Simulation summary

r2SCAN gives Ta4Rh5In in No. 123 an indium electric field gradient (Vzz) of -3.10 ×10²¹ V/m², an indium electric field gradient (EFG) asymmetry parameter of 0.00, an In quadrupolar coupling constant CQ (absolute value) of 57.9 MHz and a highest NQR transition frequency for In of 9.66 MHz.

r2SCAN predicts that MoIr2Ge3 in Pmc21 has a lightness (L*) of 72, a colour parameter a* of 0.00, a yellowness (b*) of 2 and a chroma C* of 2.

r2SCAN predicts that PbEr2S4 in No. 62 has a bulk elastic modulus of 60 GPa.

HSE06 predicts that Na2NiO3 in No. 70 has a calculated energy band gap of 2.52 eV.